At the r²SCAN+U level, monazite-type lanthanum chromate(V) shows a La-projected mean phonon frequency of 121 cm-1, a Cr-projected mean phonon frequency of 389 cm-1 and an O-projected mean phonon frequency of 411 cm-1.
At the r²SCAN+rVV10 level, chalcopyrite silver indium ditelluride shows an Ag-projected mean phonon frequency of 79 cm-1, an In-projected mean phonon frequency of 115 cm-1 and a Te-projected mean phonon frequency of 108 cm-1.
According to r²SCAN+rVV10 and r²SCAN, defect stannite zinc indium selenide (I-42m, tetragonal) has a mean energy of the longitudinal polar phonons of 24 meV.
According to DFT-r2SCAN, Ba3Al4O9 (P-1, triclinic) has a frequency of the strongest IR mode of 765 cm-1, an intensity of the strongest IR band of 1218 km/mol, a total IR intensity of 9663 km/mol and a frequency of the highest polar LO mode of 890 cm-1.
At the DFT-r2SCAN level, NaGaCr2O8 (C2/m, monoclinic) shows a frequency of the strongest IR mode of 840 cm-1, an intensity of the strongest IR band of 2579 km/mol, a total IR intensity of 7923 km/mol and a frequency of the highest polar LO mode of 1067 cm-1.
At the r²SCAN+U level, Mg6NiO8 (Fm-3m, cubic) (for T = 300 K) shows a lattice contribution to the thermal conductivity of 20 W/m-K, a k_L (no isotope scattering) of 21 W/m-K, a lattice thermal conductivity κ_L for 100 nm grains of 12 W/m-K, a lattice component of thermal diffusivity of 6.6 mm²/s, a C_V/V of 3.09 MJ/(m³ K) and a heat-capacity-weighted relative anharmonic linewidth (% of phonon frequency) of 0.71.
At the r²SCAN+U+rVV10 level, NiCo3O8 (R-3m, rhombohedral) (for T = 300 K) shows a median v_g (heat carriers, highest-κ direction) of 4.3 km/s and a median phonon scattering time for heat-carrying modes in the direction of best heat conduction of 25 ps.
At the DFT-r2SCAN level, lutetium digermanate (P4_12_12, tetragonal) shows an ordinary index of refraction n_o (E ⊥ c) of 1.890 and a n_c of 1.880.
At the r²SCAN+SOC level, Cu3SbS3 (P212121) (remark: The undoped crystal's own electrons and holes change the coefficient by 10 μV/K or more up to 10¹⁸ per cm³ at 900 K, and the second set's often at heavier doping and lower temperature too. Those values hang on the gap, and on giving electrons and holes the same relaxation time. r2SCAN usually makes a gap too narrow. HSE06 gives these bands a gap of 1.93 eV) shows a Seebeck coefficient along a at zero doping and T = 600 K of -224 uV/K, a Seebeck coefficient along a at zero doping and T = 900 K of -188 uV/K, a Seebeck tensor component S_bb at 600 K without doping of -703 uV/K, a Seebeck tensor component S_bb at 900 K without doping of -554 uV/K, a thermopower S (undoped, c direction, 600 K) of -244 uV/K and a thermopower S (undoped, c direction, 900 K) of -284 uV/K.
At the DFT-HSE06 level, Ca2Mg2As3 (C2/m) shows an optical dielectric constant of 8.51, a n of 2.92, a birefringence of 0.220, a below-gap reflectance of 0.239 and an electronic polarizability α_e of 28.3 Å³ per formula unit.
At the r²SCAN+U level, CoGeRuO6 (P-31c, trigonal) (for T = 300 K) shows a 50% thermal conductivity accumulation frequency at 100 nm grain size of 100 cm-1 and a 90% thermal conductivity accumulation frequency at 100 nm grain size of 219 cm-1.
According to r²SCAN+rVV10, AgBiSe3 (Cmcm, orthorhombic) (remark: may be too low, without LO-TO splitting) has a highest phonon frequency ω_max of 241 cm-1.
At the r²SCAN+SOC level, hole-type charge carriers in Rb2Se2 (P-62m, hexagonal) (remark: The undoped crystal's own electrons and holes change the coefficient by 10 μV/K or more up to 10¹⁹ per cm³ at 900 K, and the second set's often at heavier doping and lower temperature too. Those values hang on the gap, and on giving electrons and holes the same relaxation time. r2SCAN usually makes a gap too narrow. HSE06 gives these bands a gap of 1.74 eV) shows a Seebeck coefficient at 600 K and a carrier concentration of 1e+18 cm⁻³ of 743 uV/K, a Seebeck coefficient at 600 K and a carrier concentration of 1e+19 cm⁻³ of 545 uV/K, a Seebeck coefficient at 600 K and a carrier concentration of 1e+20 cm⁻³ of 349 uV/K and a Seebeck coefficient at 600 K and a carrier concentration of 1e+21 cm⁻³ of 170 uV/K.
At the DFT-r2SCAN level, TlRaIO6 (P312) (at 600 K) shows a frequency at 50% cumulative lattice thermal conductivity of 35 cm-1 and a frequency at 90% cumulative lattice thermal conductivity of 177 cm-1.
At the r²SCAN+rVV10 and r²SCAN level, antimony oxysulfide (C2/m, monoclinic) shows a frequency of the strongest IR mode of 566 cm-1, an intensity of the strongest IR band of 1000 km/mol, a total IR intensity of 4738 km/mol and a frequency of the highest polar LO mode of 625 cm-1.
According to r²SCAN+rVV10, Ba3As2O (Pbam, orthorhombic) (for T = 300 K) has a κ_lat (a axis) of 0.80 W/m-K, a lattice thermal conductivity along [010] of 0.72 W/m-K and a c-axis phonon thermal conductivity k_ph of 1.4 W/m-K.
At the DFT-r2SCAN level, LiGaRh4O8 (F-43m, cubic) shows an average self-force constant of Li of 60 N/m, an average self-force constant of Ga of 271 N/m, an average self-force constant of Rh of 514 N/m and an average self-force constant of O of 240 N/m.
At the r²SCAN+rVV10 level, Bi3ScS6 (P21/m) shows a vibrational free energy F_vib at T = 50 K of 30 meV atom⁻¹, a vibrational free energy F_vib at T = 100 K of 25 meV atom⁻¹, a vibrational free energy F_vib at T = 200 K of 4 meV atom⁻¹, a vibrational free energy F_vib at T = 298 K of -28 meV atom⁻¹, a vibrational free energy F_vib at T = 600 K of -170 meV atom⁻¹ and a vibrational free energy F_vib at T = 1000 K of -416 meV atom⁻¹.
Measurements on Ge (diamond, Fd-3m) find a linear thermal expansion coefficient of 5.8 10⁻⁶/K. At the DFT-r2SCAN level, 4H-germanium (P6_3/mmc, hexagonal) shows a directionally averaged linear thermal expansion coefficient α_L at 100 K of 2.9 10⁻⁶/K, a directionally averaged linear thermal expansion coefficient α_L at 200 K of 5.7 10⁻⁶/K, a directionally averaged linear thermal expansion coefficient α_L at 300 K of 6.5 10⁻⁶/K, a directionally averaged linear thermal expansion coefficient α_L at 400 K of 6.9 10⁻⁶/K, a directionally averaged linear thermal expansion coefficient α_L at 500 K of 7.1 10⁻⁶/K and a directionally averaged linear thermal expansion coefficient α_L at 700 K of 7.2 10⁻⁶/K.
According to DFT-r2SCAN, Ta4FeP (P4/mcc, tetragonal) (remark: without LO-TO splitting) has a maximum zone-center phonon frequency (no LO-TO splitting) of 363 cm-1.
According to PBEsol+SOC, Ba2Bi3 (Immm) has an energy below which phonons contribute half of the electrical resistivity at 77 K of 6.4 meV.
According to r²SCAN+rVV10, SrLaAsSe (R3m, rhombohedral) (for T = 600 K) has a frequency at 50% cumulative lattice thermal conductivity of 68 cm-1 and a frequency at 90% cumulative lattice thermal conductivity of 109 cm-1.
According to DFT-r2SCAN, Cu2(PO4)F (C2/c, monoclinic) has a Cu-projected mean phonon frequency of 186 cm-1, a P-projected mean phonon frequency of 635 cm-1, an O-projected mean phonon frequency of 517 cm-1 and a F-projected mean phonon frequency of 271 cm-1.
At the r²SCAN+SOC level, conduction electrons in PtSe (P4_2/mmc, tetragonal) (remark: The undoped crystal's own electrons and holes change the coefficient by 10 μV/K or more up to 10¹⁸ per cm³ at 300 K, up to 10¹⁹ at 600 K and up to 10²⁰ at 900 K, and the second set's often at heavier doping and lower temperature too. Those values, of which some even have their sign reversed, hang on the gap, and on giving electrons and holes the same relaxation time. r2SCAN usually makes a gap too narrow. HSE06 gives these bands a gap of 1.07 eV) shows a Seebeck coefficient at 300 K and a carrier concentration of 1e+18 cm⁻³ of -410 uV/K, a Seebeck coefficient at 300 K and a carrier concentration of 1e+19 cm⁻³ of -264 uV/K, a Seebeck coefficient at 300 K and a carrier concentration of 1e+20 cm⁻³ of -97 uV/K and a Seebeck coefficient at 300 K and a carrier concentration of 1e+21 cm⁻³ of -36 uV/K.
At the r²SCAN+rVV10 level, BaZnMnSe3 (Cmcm, orthorhombic) (for T = 300 K) shows a median v_g (heat carriers, highest-κ direction) of 1.4 km/s and a median phonon scattering time for heat-carrying modes in the direction of best heat conduction of 3.3 ps.
At the DFT-r2SCAN level, PtScTaO6 (P4_2nm, tetragonal) shows a frequency of the strongest IR mode of 560 cm-1, an intensity of the strongest IR band of 2670 km/mol, a total IR intensity of 11133 km/mol and a frequency of the highest polar LO mode of 815 cm-1.
At the DFT-r2SCAN level, Sc2MgGa2 (P4/mbm, tetragonal) shows an rms thermal displacement of Sc atoms parallel to c at 298 K of 0.083 angstrom, a u_rms of Sc perpendicular to c at 298 K of 0.093 angstrom, an rms thermal displacement of Mg atoms parallel to c at 298 K of 0.130 angstrom, a u_rms of Mg perpendicular to c at 298 K of 0.086 angstrom, an rms thermal displacement of Ga atoms parallel to c at 298 K of 0.093 angstrom and a u_rms of Ga perpendicular to c at 298 K of 0.081 angstrom.
At the r²SCAN+U level, chromium(III) tetraphosphate (P2_1/c, monoclinic) (remark: without LO-TO splitting) shows a maximum zone-center phonon frequency (no LO-TO splitting) of 1329 cm-1.
According to HSE06+SOC, electrons in Ag3SeO3F3 (R3) has a Seebeck coefficient at 900 K and a carrier concentration of 1e+18 cm⁻³ of -469 uV/K, a Seebeck coefficient at 900 K and a carrier concentration of 1e+19 cm⁻³ of -326 uV/K and a Seebeck coefficient at 900 K and a carrier concentration of 1e+20 cm⁻³ of -151 uV/K.
According to DFT-r2SCAN, L10 MnGa (P4/mmm) has a vibrational free energy F_vib at T = 50 K of 31 meV atom⁻¹, a vibrational free energy F_vib at T = 100 K of 28 meV atom⁻¹, a vibrational free energy F_vib at T = 200 K of 11 meV atom⁻¹, a vibrational free energy F_vib at T = 298 K of -17 meV atom⁻¹, a vibrational free energy F_vib at T = 600 K of -146 meV atom⁻¹ and a vibrational free energy F_vib at T = 1000 K of -377 meV atom⁻¹.
At the r²SCAN+rVV10 and r²SCAN level, SrMg2BiSb (P3m1, trigonal) shows an elastic constant C11 of 79.8 GPa, an elastic constant C12 of 24.7 GPa, an elastic constant C13 of 21.4 GPa, an elastic constant C33 of 70.9 GPa, an elastic constant C44 of 30.2 GPa and an elastic constant C14 of 5.9 GPa.
At the DFT-r2SCAN level, CrSi2-type tantalum digermanide shows a pressure coefficient dω/dp of the highest optical phonon of 2.4 cm-1/GPa, a mode Grüneisen parameter of the highest-frequency phonon of 1.54, a lowest mode Grüneisen constant from 50 cm-1 upwards of 1.2 and a bulk modulus of elasticity of 162 GPa.